a Si₂Ge≡Si• defect at a HfO₂/SiO₂ dielectric on Si₀.₅Ge₀.₅(001) pseudomorphic to Si (0.6 Å into the Si0.5Ge0.5 from interface 4, the lower (001) face of Si0.5Ge0.5 against SiO2, total charge 0, reaction: Si• + H2 → Si-H + H) was studied in HSE06 (remark: one path at one site in one model; the released atom ends up bonded, not free; more than one step, with one saddle converged; this method missed its lab check), where its barrier for the forward reaction equals 1.02 eV.
Within r²SCAN+rVV10, oxygen vacancy near the Si₄O₅N₂/Si(001) interface (0.3 Å into the amorphous Si4O5N2 from interface 1, total charge 0, reaction: Si-Si + HF → Si-F + H-Si) (remark: one path at one site in one model; the reactants have a lower arrangement; not checked against measurements) is found to have a barrier for the forward reaction of 0.34 eV and an energy of reaction (final minus initial state) of -2.31 eV.
a regular Si-N bond near the interface of nitrided SiO2 on Si(001) (1.5 Å into the amorphous SiO2 from interface 1, total charge 0, reaction: Si-N + H2 → Si-H + H-N) was studied in r2SCAN (remark: one path at one site in one model; may include a change elsewhere in the stack; the reactants have a lower arrangement; not checked against measurements), where its barrier for the forward reaction equals 1.92 eV and its energy of reaction (final minus initial state) equals 0.13 eV.
oxygen vacancy near the a-Al₂O₃/a-InGa₃Zn₂O₈ interface (0.7 Å into the amorphous Al2O3 from interface 1, total charge 0, reaction: the O vacancy + H2 → 2 H on its cations) was studied in r2SCAN (remark: one path at one site in one model; the reactants have a lower arrangement; not checked against measurements), where its barrier for the forward reaction equals 0.28 eV and its energy of reaction (final minus initial state) equals -1.85 eV.
near-interface regular Hf–O bond, a-HfO₂ on a-SiO₂ (2.1 Å into the amorphous HfO2 from interface 1, total charge 0, reaction: among the atoms of Hf-O + H2O, a step that breaks Hf-O, Hf-O, Hf-O and O-H and forms Hf-O, Hf-O, Hf-O, Hf-O, Hf-O and O-H) was studied in r2SCAN (remark: one path at one site in one model; a more direct path may be much lower; not checked against measurements), where its barrier for the forward reaction equals 2.28 eV and its backward barrier equals 0.82 eV.
Within r2SCAN, a regular O atom near the interface of HfO2/SiO2 on Si(001) (1.3 Å into the amorphous SiO2 from interface 1, the upper (001) face of Si against SiO2, total charge +1, reaction: H in a bond of the channel → H on the interface's O) (remark: one path at one site in one model; the reactants have a lower arrangement; not checked against measurements) is found to have a barrier for the forward reaction of 1.66 eV and an energy of reaction (final minus initial state) of 0.32 eV.
Within RPBE, a Si dangling bond (backed by two Si and one Ge, a centre of the Pb family) near the interface of SiO₂ on Si₀.₇₅Ge₀.₂₅(001) with the in-plane lattice parameter of the Si₀.₇₅Ge₀.₂₅ fixed to that of Si (0.9 Å into the Si0.75Ge0.25 from interface 1, total charge 0, reaction: Si-H → H in one of that atom's back bonds) (remark: one path at one site in one model; the same calculation in HSE06 missed its lab check) is found to have a barrier for the forward reaction of 1.61 eV, a backward barrier of 0.03 eV and an energy of reaction (final minus initial state) of 1.58 eV.
oxygen vacancy near the a-Al₂O₃/a-InGaZnO₄ interface (0.7 Å into the amorphous InGaZnO4 from interface 2, total charge +2, reaction: H in the O vacancy + H on a nearby anion → the vacancy + H2) was studied in HISS (remark: one path at one site in one model; may include a change elsewhere in the stack; not checked against measurements), where its barrier for the forward reaction equals 1.31 eV, its backward barrier equals 0.38 eV and its energy of reaction (final minus initial state) equals 0.93 eV.
a normal In-O bond near the amorphous SiO₂/amorphous InGaZnO₄ interface (model 2) (0.2 Å into the amorphous SiO2 from interface 2, total charge 0, reaction: In-O + H2 → In-H + H-O) was studied in HSE06 (remark: one path at one site in one model; may include a change elsewhere in the stack; not checked against measurements), where its barrier for the forward reaction equals 1.23 eV, its backward barrier equals 0.30 eV and its energy of reaction (final minus initial state) equals 0.93 eV.
a regular O atom near the interface of amorphous SiO2 on β-Ga2O3(-201) (1.3 Å into the amorphous SiO2 from interface 2, total charge +1, reaction: among the atoms of O-H, a step that breaks Ga-O, Ga-O and O-H and forms O-H) was studied in HSE06 (remark: one path at one site in one model; a more direct path may be much lower; not checked against measurements), where its barrier for the forward reaction equals 0.76 eV.
oxygen atom at a regular site near the amorphous HfO₂/amorphous InGa₃Zn₂O₈ interface (2.6 Å into the amorphous InGa3Zn2O8 from interface 2, total charge +1, reaction: O-H → H on another O, sought towards the channel's middle) was studied in HISS (remark: one path at one site in one model; not checked against measurements), where its barrier for the forward reaction equals 0.60 eV, its backward barrier equals 0.19 eV and its energy of reaction (final minus initial state) equals 0.41 eV.
a regular Zn-O bond near the interface of amorphous Al2O3 on amorphous InGaZn4O7 (0.1 Å into the amorphous InGaZn4O7 from interface 2, total charge 0, reaction: Zn-O + H2 → Zn-H + H-O) was studied in r2SCAN (remark: one path at one site in one model; not checked against measurements), where its barrier for the forward reaction equals 0.91 eV, its backward barrier equals 0.97 eV and its energy of reaction (final minus initial state) equals -0.06 eV.